## Sn6Sb2TeSe3 in P-1, neutral Sb self-interstitial (Sb(i)), 36-atom simulation cell
r2SCAN+SOC results
density of states within about 0.4 eV of the Fermi level: 0.311 states/eV per atom

## BaIrNiAs2 in I-4m2, neutral Ni interstitial, 25-atom cell
OFR2 results
density of states within about 0.4 eV of the Fermi level: 0.567 states/eV per atom

## In4BiTe3 in I4/mmm
r²SCAN results
density of states within about 0.4 eV of the Fermi level: 0.346 states/eV per atom

## Ca3Cu8Ga3 in P-1, neutral Ca vacancy (VCa) (4-fold site), 28-atom simulation cell
GGA-PBEsol results
density of states within about 0.4 eV of the Fermi level: 0.426 states/eV per atom

## BaZn3Al4 in P4/mmm, Si incorporated on the Al sublattice (SiAl), site fraction 1/16
HSE results
density of states within about 0.4 eV of the Fermi level: 0.292 states/eV per atom

## ZrFe2OsB2 in Cmmm
PBEsol+SOC results
density of states within about 0.4 eV of the Fermi level: 0.754 states/eV per atom
largest spin moment on one atom: 1.115 μB
largest orbital moment on one atom, in size: 0.071 μB

## Cu6MnO8 in I4/mmm, Al incorporated on the Cu sublattice (AlCu), site fraction 1/12
r2SCAN+rVV10 results
density of states within about 0.4 eV of the Fermi level: 0.219 states/eV per atom

## InAl2PAs2 in C2/m
optB88-vdW results
density of states within about 0.4 eV of the Fermi level: 0.367 states/eV per atom

## WCr5 in P-1
HISS+SOC results
density of states within about 0.4 eV of the Fermi level: 0.366 states/eV per atom

## Ta2Nb4C3N3 in P-3m1, S substituting for N (next to 6 Ta), 1 in 12
r²SCAN results
density of states within about 0.4 eV of the Fermi level: 0.308 states/eV per atom

## AgCuBiO4 in Imma, neutral Bi-on-Cu antisite defect (BiCu), 28-atom simulation cell
GAM results
remark: doubtful: the run may have ended in a false, metastable or unconverged electronic or spin state
density of states within about 0.4 eV of the Fermi level: 0.375 states/eV per atom
net spin moment of the cell: 0.001 μB
largest spin moment on one atom: 0.000 μB

## A15 Nb3Pt in Pm-3n, Cu substituting for Pt, 1 in 8
r2SCAN+rVV10 results
density of states within about 0.4 eV of the Fermi level: 1.001 states/eV per atom

## HfSb3 in Cmcm
GGA-PBEsol results
density of states within about 0.4 eV of the Fermi level: 0.395 states/eV per atom
shear modulus (Hill average): 49.02 GPa
Young's modulus (Hill average): 123.4 GPa
highest zone-centre vibration of the computed cell: 187.5 cm⁻¹
Poisson's ratio (Hill average): 0.259
longitudinal speed of sound in a polycrystal: 3.991 km/s

## HfZr2TiN4 in I-4m2, neutral Hf-on-Ti antisite, 32-atom cell
r2SCAN+rVV10 results
density of states within about 0.4 eV of the Fermi level: 0.362 states/eV per atom

## Zr6FeGa2 in P-62m, Pb incorporated on the Ga sublattice (PbGa), site fraction 1/6
GGA-PBEsol results
density of states within about 0.4 eV of the Fermi level: 1.030 states/eV per atom

## Sc4AgCu2Ga in R-3m
HSE results
density of states within about 0.4 eV of the Fermi level: 0.556 states/eV per atom

## ScNi2Ge2 in I4/mmm, Y substituting for Sc, 1 in 5
r²SCAN results
density of states within about 0.4 eV of the Fermi level: 0.666 states/eV per atom

## NiAu3 in C2/m, Pd incorporated on the Ni sublattice (PdNi), site fraction 1/8
optB88-vdW results
density of states within about 0.4 eV of the Fermi level: 0.688 states/eV per atom

## LaRh6In5 in Cmmm, neutral Rh vacancy (VRh) (14-fold site), 36-atom simulation cell
r²SCAN results
density of states within about 0.4 eV of the Fermi level: 0.393 states/eV per atom

## Au2SnSb2 in R-3m, neutral interstitial Cu (Cu(i)), 35-atom simulation cell
SOGGA11 results
density of states within about 0.4 eV of the Fermi level: 0.464 states/eV per atom

## Ba2ScZrO6 in Fm-3m, neutral Zr self-interstitial (Zr(i)), 30-atom simulation cell
r²SCAN results
density of states within about 0.4 eV of the Fermi level: 0.098 states/eV per atom

## MgPt3 in Cmmm, Ag substituting for Pt (next to 4 Mg and 8 Pt), 8.33% Ag
BEEF-vdW results
density of states within about 0.4 eV of the Fermi level: 0.612 states/eV per atom

## CaNi2Cu4 in I4/mmm, Fe substituting for Ni, 1 in 8
GGA-PBEsol results
density of states within about 0.4 eV of the Fermi level: 0.625 states/eV per atom
spin polarisation near the Fermi level: -17.80 %
net spin moment of the cell: 3.468 μB
largest spin moment on one atom: 2.674 μB

## A15 Mo3Sn in Pm-3n
r²SCAN results
density of states within about 0.4 eV of the Fermi level: 0.566 states/eV per atom

## Sc2NO in R-3m
optB88-vdW results
density of states within about 0.4 eV of the Fermi level: 0.269 states/eV per atom

## Sr2CuO3 in Immm, Se incorporated on the O sublattice (SeO) (next to 2 Cu), site fraction 1/15
r2SCAN+rVV10 results
density of states within about 0.4 eV of the Fermi level: 0.132 states/eV per atom

## WRh3 in P63/mmc, Ta substituting for W, 1 in 6
r²SCAN results
density of states within about 0.4 eV of the Fermi level: 0.658 states/eV per atom

## YSc2Hf3N6 in C2/m, neutral Hf vacancy (VHf) (site 2 of 2), 36-atom simulation cell
r2SCAN-L results
density of states within about 0.4 eV of the Fermi level: 0.195 states/eV per atom

## CuAu-type NbIr, Mn incorporated on the Ir sublattice (MnIr), site fraction 1/16
GGA-PBEsol results
density of states within about 0.4 eV of the Fermi level: 0.837 states/eV per atom
spin polarisation near the Fermi level: -4.12 %
net spin moment of the cell: 2.339 μB
largest spin moment on one atom: 2.635 μB

## Ti6V2CN3 in Cm, P incorporated on the N sublattice (P(N)) (site 2 of 3), 11.1% P doping
r²SCAN results
density of states within about 0.4 eV of the Fermi level: 0.632 states/eV per atom

## D019 WIr3, neutral interstitial N (N(i)), 24-atom simulation cell
r²SCAN results
density of states within about 0.4 eV of the Fermi level: 0.573 states/eV per atom

## Rh2NiGa3 in P4/mmm, Zn incorporated on the Ga sublattice (ZnGa) (14-fold site), site fraction 1/12
HSE results
density of states within about 0.4 eV of the Fermi level: 0.272 states/eV per atom